Simulation summary

harmonic transition-state theory on r²SCAN+rVV10//rev-vdW-DF2 predicts that the reaction Mo(N(CH3)2)2* + O* → Mo(CH3NCH2)(N(CH3)2)* + OH* on Mo(321) (remark: the same calculation in rev-vdW-DF2 missed its lab check on barriers) has a log10 of the forward rate constant in s⁻¹ (200 °C, per site at unit coverages) of 0.8, a log10 of the forward rate constant in s⁻¹ (300 °C, per site at unit coverages) of 2.8, a log10 of the forward rate constant in s⁻¹ (400 °C, per site at unit coverages) of 4.3 and a log10 of the backward rate constant in s⁻¹ (300 °C, per site at unit coverages) of 1.6.
r²SCAN with semicore states gives an O atom (bonded to 4 In at 2.12 to 2.24 Å) in In2O3 in the amorphous phase (defect-free, quenched sample 3) (remark: such values missed their lab check; a learned potential made the glass) a quadrupole coupling C_Q of ¹⁷O of 2.50 MHz.
hybrid DFT (HSE06) gives Si dangling bond with two N and one O back bonds near the Si(001)/Si4O5N2 interface (4.1 Å into the amorphous Si4O5N2 from interface 1, total charge 0, reaction: Si-Cl + H2O → Si-OH + HCl) (remark: one path at one site in one model; an end point may not be fully relaxed; the path dips below its start; not checked against measurements) an energy of the initial state relative to the neutral passivated site alone and H2O in the gas of 0.02 eV.
ωB97X-D3(BJ) gives gaseous Sn(OMe) (name: methoxotin) a Sn-O distance of 1.969 Å.
optB88-vdW//r²SCAN+rVV10 predicts that the reaction Hf(NMe2)4 → Hf(NMe2)3* + NMe2* (Hf(NMe2)4 = tetrakis(dimethylamido)hafnium) at a full inhibitor layer of ethanol (bound by EtOH → C2H5O* + ½ H2; 6.7 per nm²), less one molecule per cell, on clean (110) facet of W (1.48 nm² cell) (remark: not checked against measurements; from a constrained structure, not a true saddle; its electronic state is in doubt; the reference layer relaxed to a lower form) has an activation barrier (from the adsorbed state) of 3.10 eV.
r²SCAN ΔSCF gives an In atom (neighbours O at 2.11, 2.17, 2.19, 2.26 and 2.35 Å; H at 1.83 Å; nearest metal In at 3.03 Å; 1.83 Å from the defect) at an O vacancy holding one H (charge +1; as H on metal; the missing O was bonded to 3 In; nearest metals In at 2.0 Å, In at 2.5 Å, Zn at 2.8 Å, In at 2.9 Å and In at 3.3 Å) in a-InGaZnO (In:Ga:Zn = 4:2:3) (remark: not checked against measurements; a learned potential made the glass; without the cell's charged background, about 0.2 eV higher per unit of positive charge) a core-level In 3d binding-energy shift (relative to its element's mean in the defect-free film) of -0.27 eV.
rev-vdW-DF2 on r²SCAN+rVV10 geometries predicts that the reaction Al-O + HF → Al-F + H-O of one molecule with one Al-O bond in HfAl2O5 glass (mean over 3 typical bonds) (remark: the same calculation in r2SCAN+rVV10 missed its lab check on reaction energies; a learned potential made the glass; the search is unsure in glasses with a metal; many such bonds gave no path; at some sites the attacked bond doesn't fully break) has a reaction energy (from the free gas and the empty glass, negative if favourable) of -0.02 eV.
transition-state theory on r²SCAN+rVV10 gives the etch step (*N)2SiF2 + COF2(g) → (*N)SiF3 + *N(COF) (COF2 breaking the Si-N back bond; once the site has reacted with 1 HF) on amorphous Si3N4 with F and NH surface densities of 4.3 and 4.3 nm⁻², respectively (at the Si that starts bonded to F at 1.58, F at 1.58, N at 1.72 and N at 1.74 Å, whose 1.72 Å bond breaks, 1.16 nm² cell) (remark: this method missed its lab check on barriers; its edge-sharing tetrahedra may be unusually reactive; one patch of a glass that a learned potential made; one site of one small amorphous model; the surface is metastable, as it has a lower form) a log10 of the rate of crossing the barrier in s⁻¹ (from the gas at 1 Torr, per free site, 25 °C) of -8.0, a log10 of the rate of crossing the barrier in s⁻¹ (from the gas at 1 Torr, per free site, 250 °C) of -4.6, a log10 of the rate of crossing the barrier in s⁻¹ (from the gas at 1 Torr, per free site, 600 °C) of -2.6, a log10 of the rate constant of crossing the barrier in s⁻¹ (from the adsorbed state, 25 °C) of -4.2, a log10 of the rate constant of crossing the barrier in s⁻¹ (from the adsorbed state, 250 °C) of 2.1 and a log10 of the rate constant of crossing the barrier in s⁻¹ (from the adsorbed state, 600 °C) of 5.4.